DFT results

* Rh₅Ga₂As (space group Pbam), neutral Rh on the Ga site, 32-atom cell: DFT-PBE DOS near E_F (about ±0.4 eV) 0.725 states/eV per atom